{"formula": "Pu3InLi3S8", "sg": "R-3m, no. 166", "xc": "r2SCAN meta-GGA", "magnetic moment [μB/atom]": 0.9}
{"formula": "NiInTiSe3", "sg": "P21/m", "xc": "r2SCAN meta-GGA", "magnetic moment [μB/atom]": 0.0}
{"formula": "La5CoZn2", "sg": "Pbam", "xc": "r2SCAN meta-GGA", "magnetic moment [μB/atom]": 0.0}
{"formula": "PuScTlBr6", "sg": "P-31c, no. 163", "xc": "r2SCAN+U", "magnetic moment [μB/atom]": 0.7}
{"formula": "ScHfFe2", "sg": "P4/mmm", "xc": "r2SCAN meta-GGA", "magnetic moment [μB/atom]": 0.0}
{"formula": "Tl3NpSe4", "sg": "C2/c", "xc": "r2SCAN+rVV10", "magnetic moment [μB/atom]": 0.4}
{"formula": "BaAg2AuBr8", "sg": "P-1", "xc": "r2SCAN+rVV10", "magnetic moment [μB/atom]": 0.0}
{"formula": "CoYCsCl6", "sg": "C2, no. 5", "xc": "r2SCAN+U+rVV10", "magnetic moment [μB/atom]": 0.3}
{"formula": "Fe3V4Zr2C3", "sg": "C2/c, no. 15", "xc": "r2SCAN meta-GGA", "magnetic moment [μB/atom]": 0.0}
{"formula": "AgY2La2", "sg": "I4/mmm, no. 139", "xc": "r2SCAN meta-GGA", "magnetic moment [μB/atom]": 0.2}
{"formula": "NpSc2O6", "sg": "P4_2/mnm, no. 136", "xc": "r2SCAN meta-GGA", "magnetic moment [μB/atom]": 0.0}
{"formula": "Fe2CuZn", "sg": "Cmm2", "xc": "r2SCAN meta-GGA", "magnetic moment [μB/atom]": 0.0}